* VPd (Pmma): AM05 electronic DOS in a window of about ±0.2 eV centered on the Fermi energy 1.224 states/eV per atom, mean Fermi speed 2.731 10⁵ m/s
* PtPd2 (Cmcm): PBEsol electronic DOS in a window of about ±0.2 eV centered on the Fermi energy 1.908 states/eV per atom
* ordered ScP0.5As0.5 (R-3m): optB88-vdW electronic DOS in a window of about ±0.2 eV centered on the Fermi energy 0.133 states/eV per atom
* Sc2Zr2Ag (I4/mmm): TM electronic DOS in a window of about ±0.2 eV centered on the Fermi energy 1.266 states/eV per atom